- Mn3TeO6 (R3): PET-OMat-S (machine-learned potential) B0 129 GPa
- Ag2BeSiO4 (Pc): MACE-MPA-0 (machine-learned potential) B0 115 GPa
- CaMg2AsBi (P3m1): PET-OMAD-S (machine-learned potential) B0 42 GPa
- CrIn2O4 (Fd-3m): MACE-MPA-0 (machine-learned potential) (remark: not the ground state) B0 112 GPa
- Hg2Zn2S3Se (P3m1): r²SCAN B0 61 GPa
- PtNiGeSi (Pm): PET-OMat-S (machine-learned potential) B0 151 GPa
- CuAu-ordered GaP0.5As0.5 (P-4m2): SevenNet-0 (machine-learned potential) B0 68 GPa
- NbZn3 (Pm-3m), on the lattice of VZn3: PBEsol B0 208 GPa
- rock-salt TiN (Fm-3m): PBE B0 278 GPa; vs observed: bulk modulus = 292 GPa
- ordered Ba0.5Ca0.5TiO3 (Fm-3m): MACE-MPA-0 (machine-learned potential) B0 179 GPa
- CoPdSi2 (P21): SevenNet-0 (machine-learned potential) B0 181 GPa
- TiSi (Fm-3m): MACE-MPA-0 (machine-learned potential) B0 114 GPa
- MgAl2ZrO6 (P4/mmm): PBEsol B0 212 GPa
- SrPbO3 (Pm-3m): MACE-MPA-0 (machine-learned potential) B0 111 GPa
- ordered AlSb0.25As0.75 (P-43m): PET-OMAD-S (machine-learned potential) B0 62 GPa
- CrNiTe2 (P-3m1): SevenNet-l3i5 (machine-learned potential) B0 74 GPa
- InGa3Al2P6 (Cm): PET-MAD-S 1.6 (machine-learned potential) B0 77 GPa
- Se5S (C2): MACE-MPA-0+D3(BJ) (machine-learned potential) (remark: doubtful: it relaxed to a cell whose proportions differ from the given one's by over 8%) B0 19 GPa
- CrSe2O6 (P21/c): PET-OMat-S (machine-learned potential) B0 30 GPa
- InGa2As3 (P3m1): PBEsol B0 63 GPa
- ScBi2AlO6 (R3): SevenNet-l3i5 (machine-learned potential) B0 108 GPa
- zinc-blende SnC (F-43m): PET-MAD-S 1.6 (machine-learned potential) B0 134 GPa
- Hg2MgSeTe2 (Imm2): PET-OMat-S (machine-learned potential) B0 36 GPa
- Ag5CuSn2 (Pmm2): PW91 B0 85 GPa